## triclinic Hg8Cd7WTe8S8 (space group P1)
r²SCAN+rVV10 results
ρ: 6.74 g/cm^3
E_coh per atom: 2.43 eV per atom